Simulation summary

1. WSSe, neutral W vacancy in a sheet, 36-atom cell: PBEsol (remark: doubtful) ionization potential 4.91 eV
2. ordered Mg₃Sb₀.₅P₀.₅As (space group #42): r2SCAN+D3(BJ) mean electron mass 0.28 electron masses